Calculated properties

With HSE06-D3(BJ)//r2SCAN+rVV10 with a CCSD(T) cluster correction, we obtain for the reaction Si-H* + Al(OMe)3 → Si-Al(OMe)2* + MeOH (ligand exchange on a hydrogen-ended surface) on Si(100)-(2×1) with a monolayer of hydrogen (one H on every dimerized Si) (1.18 nm² cell) (remark: not checked against measurements) an adsorption energy E_ads of the reactant (negative = exothermic) of -0.62 eV, a final-state energy with the by-product desorbed, referenced to the isolated reactants of 0.59 eV, an energy change on going from infinitely separated reactants to surface-bound products, before any desorb of -0.60 eV and a desorption energy E_des of the gaseous product of 1.19 eV.
Calculations on the reaction O-H* + B(NMe2)3 → O-B(NMe2)2* + HNMe2 (first ligand exchange) on hydroxylated α-cristobalite SiO2(101) (single silanols, 4.9 OH/nm²) (1.63 nm² cell) with RPBE//r2SCAN+rVV10 (remark: not checked against measurements) yield an adsorption energy E_ads of the reactant (negative = exothermic) of 0.37 eV, a final-state energy with the by-product desorbed, referenced to the isolated reactants of -0.08 eV, an energy of the separated products relative to the separated reactants for the best site identified of -0.09 eV, an energy change on going from infinitely separated reactants to surface-bound products, before any desorb of 0.79 eV and a desorption energy E_des of the gaseous product of -0.87 eV.